With PBEsol, we obtain for tetragonal SnCd4Se5 (tin cadmium selenide) (space group #82) (remark: doubtful) a hole mass (harmonic mean over directions) of 4.835 m_e.
Calculations on Ca3In3S3I2Cl (space group Cm) with rVV10 yield a hole mass (harmonic mean over directions) of 0.511 m_e, a shear modulus (Hill average) of 11.53 GPa, a Young's modulus (Hill average) of 29.61 GPa, a highest zone-centre vibration of the computed cell of 243.9 cm⁻¹, an energy of mixing from CaInSCl and CaInSI in the R3m structure of 2.818 meV/atom and a Poisson's ratio (Hill average) of 0.284.
Calculations on MgZn2Se3 (space group I-4m2) with GLLB-SC yield a hole mass (harmonic mean over directions) of 0.382 m_e.
With r2SCAN, we obtain for triclinic As4CsH4Rb3 (space group #1) a hole mass (harmonic mean over directions) of 0.546 m_e, a highest zone-centre vibration of the computed cell of 2032 cm⁻¹ and an energy of mixing from CsAsH and RbAsH in the C2/m structure of 4.113 meV/atom.
Calculations on MgGaAlS2Te2 (space group P1) with PBEsol yield a hole mass (harmonic mean over directions) of 1.010 m_e, a shear modulus (Hill average) of 17.01 GPa, a Young's modulus (Hill average) of 43.65 GPa, a highest zone-centre vibration of the computed cell of 414.6 cm⁻¹, a Poisson's ratio (Hill average) of 0.283 and a longitudinal speed of sound in a polycrystal of 3.790 km/s.
Calculations on trigonal Ca3SSe2 (space group #164) with PBEsol yield a hole mass (harmonic mean over directions) of 0.422 m_e, a shear modulus (Hill average) of 37.01 GPa, a Young's modulus (Hill average) of 90.72 GPa, an elastic constant C11 of 101.7 GPa and an elastic constant C12 of 28.16 GPa.
With LDA, we obtain for monoclinic RhInBr6 (rhodium indium bromide) (space group #5) (remark: doubtful) a hole mass (harmonic mean over directions) of 1.576 m_e.
With SCAN, we obtain for trigonal Au2ZrCl6 (gold zirconium chloride) (space group #164) (remark: doubtful) a hole mass (harmonic mean over directions) of 0.794 m_e.